Calculated properties

r2SCAN gives the double perovskite Ca₃WO₆(010) surface (outermost layer O, subsurface O and CaO, from the bulk band edges) a CBM depth below vacuum of 2.97 eV.
r2SCAN+rVV10 predicts that the ordered Cd₀.₅Zn₀.₅Se(110) surface (Pmn2₁) (outermost layer CdZnSe₂, subsurface CdZnSe₂) has an outward shift δz of outer Cd atoms with respect to mid-slab of -0.45 Å and an outward shift δz of outer Zn atoms with respect to mid-slab of -0.73 Å.
r2SCAN predicts that the (011) surface of orthorhombic Y2W3O12 (Pbcn) (ending in O (out of 3 O) over O, WO, O, O, O, 2 O (out of 3 O) and O, from the bulk band edges) has a CBM depth below vacuum of 3.64 eV.
r2SCAN+rVV10 gives ZrVS4 (C2/m) a m(V) of 1.11 μB.